Simulation summary

At the ωB97X-D3(BJ) level, the homogeneous gas reaction W(CH3)6 + SiF2 → W(SiF2CH3)(CH3)5 (bond insertion) shows an internuclear distance R(W-C) of the ruptured bond in the reaction product of 3.99 Å, a MBO(W···C) for the cleaved bond in the product of 0.00, a length of the newly formed W–Si bond in the product of 2.50 Å, a W–Si Mayer bond order in the product (new bond) of 0.92, a length of the newly formed Si–C bond in the product of 1.86 Å and a Si–C Mayer bond order in the product (new bond) of 1.16.
According to ωB97X-D3(BJ), gas-phase ligand exchange between W(CH3)2F4 and Al(CH3)3 to form W(CH3)3F3 and Al(CH3)2F has a W-C bond length in the first product (bond formed by the reaction) of 2.13 Å, a Mayer bond order of the new W-C bond in the first product of 1.05, a Hirshfeld atomic charge of tungsten in product 1 of 0.80 e, a length of the newly formed Al–F bond in the second product of 1.67 Å, a Mayer's bond order for the new aluminum-fluorine bond in the second-listed product of 1.06 and a Hirshfeld atomic charge of Al in the second reaction product of 0.65 e.